First-principles data

B2H6 on a Si(100)-(2×1) slab whose dimers each hold one OH and one H, with all OH on the same side of the row (molecularly adsorbed at 0.85 per nm²) was studied in r2SCAN+rVV10, where its Bader charge on the adsorbate (net, positive for electron loss) equals 0.01 e and its adsorption-induced vacuum level shift equals 0.05 eV.
An O atom (bonded to 3 In; 3.58 Å from the defect) at interstitial H (charge +1; as a hydroxyl; nearest metals Ga at 2.5 Å, In at 2.6 Å, In at 2.8 Å, Zn at 2.8 Å and Ga at 2.8 Å) in amorphous InGaZnO4 was studied in LAK on r2SCAN geometries (remark: such values missed their lab check; a learned potential made the glass), where its C_Q (e²qQ/h) of ¹⁷O equals 4.82 MHz.
B_Si–C_O in low quartz (SiO2) (charge -1, spin 1, about C1 symmetry, nucleus: O with 1 B at 1.47 Å and 1 Si at 1.58 Å, 2.53 Å from the atom with the most spin) was studied in PBEsol on HSE06 geometries, where its Fermi contact hyperfine coupling a_iso of ¹⁷O equals -1.85 MHz, its anisotropic part b of the ¹⁷O hyperfine interaction (A∥ = a_iso + 2b) equals -2.37 MHz, its ¹⁷O quadrupole coupling constant equals -5.57 MHz and its Voronoi spin population of the atom equals 0.032 electrons.
Within rev-vdW-DF2, the band of the symmetric Ru-O stretch of O bonded to three Ru (2 modes per cell) at the reacting site after the step O2 → O* + O* (O2 dissociates at its O-O bond) on bare Ru(0001) (1.0 nm² cell) (remark: such values missed their lab check in r2SCAN+rVV10; the product may have lower forms) is found to have an intensity-weighted band center in the harmonic approximation of 534 cm⁻¹.
a free-standing (11-20) film of 2 cation layers cut from α (corundum, R-3c) Al2O3 (indexed on a 4.8 × 4.8 × 13.0 Å cell, bare) was studied in r2SCAN+rVV10 (remark: not checked against measurements; it may have no barrier to the lower form; only metastable), where its interlayer spacing between cation layers 1 and 2 (numbered from the surface, averaged over both faces) equals 2.313 Å.
The reaction Ru(CO)3(tmm·H)* + H2 → Ru(CO)2(tmm·H)(H2)* + CO on β-Si3N4(0001) with 6.0 OH and 6.0 NH per nm², carrying the product of O-H* + Ru(tmm)(CO)3 → O-Ru(CO)3(tmm·H)* (supercell area 1.50 nm², p_gas = 10 Pa) was studied in transition-state theory on rev-vdW-DF2//r2SCAN+rVV10 (remark: not checked against measurements; a lower path may exist; the ligand could probably leave far faster unaided; the slab has a lower form), where its activation energy for reaction out of the adsorbed state from the Arrhenius equation at 250 °C equals 1.15 eV, its log10 k_fwd (k_fwd in s⁻¹, adsorbed reactant) at 250 °C equals 2.4, its log10 of the reverse rate constant in s⁻¹ at 250 °C equals 11.1 and its log10 γ (γ = reaction probability per collision) at 250 °C equals -10.5.
Rh on Mo's site in 2H-MoS2 (P63/mmc) was studied in DD-RSH-CAM, where its shortest Rh–S separation, defect charge -2 equals 2.28 Å and its off-centre displacement of the Rh atom at charge -2 equals 0.59 Å.
A C atom (in C2H5N; bonded to 3 H and N) of the adsorbed product of the step NMe2* → MeN=CH2* + H* (earlier: NMe2 is adsorbed alone) on uncovered (110) face of molybdenum (0.89 nm⁻² coverage) was studied in RPBE ΔSCF on r2SCAN+rVV10 geometries (remark: its lab check passed, but had no case like this; the product may have lower forms), where its binding energy E_b of the carbon 1s level with respect to the Fermi energy after calibration to one experimental line equals 285.43 eV.